Q: What does GGA-PBEsol give for Ga₃PAsSb [Cm, #8]?
A: The shear modulus (Hill average) is 38.92 GPa, the Young's modulus (Hill average) is 97.39 GPa, the Poisson's ratio (Hill average) is 0.251 and the Vickers hardness (empirical estimate) is 5.877 GPa.

Q: What does HSEsol give for a (101) slab of Ra₂TeH₂ [I4/mmm, #139] (8.5 Å film) (remark: doubtful: it includes the strain energy of another functional's geometry)?
A: The surface energy is 0.5 J/m2.

Task: estimate the HSE12s result for a (11-20) slab of MoZnInF₆ [P312, #149] (11.0 Å film).
Answer: calculated band gap 3.4 eV

Q: What does HSE03 give for In₄GaAl₂As₇ [P1, #1]?
A: The calculated widest gap near the Fermi level is 0.980 eV and the calculated gap between filled and empty levels is 0.980 eV.